Computed values

## kagome LuMn6Sn6 [P6/mmm]
r2SCAN meta-GGA results
remark: doubtful: it includes the strain energy of another functional's geometry
enthalpy of formation: -0.16 eV per atom

## ordered Cs₀.₅Na₀.₅PbI₃ [P4/mmm, #123]
DFT-LDA results
remark: doubtful: it includes the strain energy of another functional's geometry
enthalpy of formation: -1.09 eV per atom

## Li₄CoF₇ [F4̄3m, #216]
DFT (PBEsol) results
enthalpy of formation: -2.48 eV per atom

## B₂NP [Cm, #8]
MACE-MPA-0 (machine-learned potential) results
enthalpy of formation: -0.31 eV per atom

## CaPbS₂ [P4/mmm, #123]
revPBE results
enthalpy of formation: -1.28 eV per atom

## filled skutterudite LaFe₄As₁₂ [Im3̄, #204]
DFT (PBE) results
enthalpy of formation: -0.41 eV per atom

## Ti₃VSi₄ [Pmmm, #47]
DFT (PBEsol) results
enthalpy of formation: -0.55 eV per atom

## MnPtNi6 [Fm-3m]
PET-OMat-S (machine-learned potential) results
enthalpy of formation: -0.10 eV per atom

## MoTiSTe₃ [P3m1, #156]
PBE+D3(BJ) results
enthalpy of formation: -0.63 eV per atom

## Cs₃CdCl₅ [I4/mcm, #140]
SevenNet-l3i5+D3(BJ) (machine-learned potential) results
enthalpy of formation: -1.85 eV per atom

## Cs2LiAgCl4 [P4mm]
PBE+rVV10L results
remark: doubtful: it includes the strain energy of another functional's geometry
enthalpy of formation: -1.64 eV per atom

## TaMoCo₆ [P6̄m2, #187]
MS2 results
remark: doubtful: it includes the strain energy of another functional's geometry
enthalpy of formation: -0.14 eV per atom

## PtNi₃Si₈ [Cmmm, #65]
DFT (PBEsol) results
enthalpy of formation: -0.44 eV per atom

## ordered Ta₀.₅Nb₀.₅N [P3m1, #156]
r2SCAN meta-GGA results
enthalpy of formation: -0.90 eV per atom

## D03 Fe₃Ga [Fm3̄m, #225]
DFT (PBE) results
remark: doubtful: it includes the strain energy of another functional's geometry
enthalpy of formation: -0.03 eV per atom

## Cr3Fe3Sn2 [P-6m2]
revTPSS results
remark: doubtful: it includes the strain energy of another functional's geometry
enthalpy of formation: 0.16 eV per atom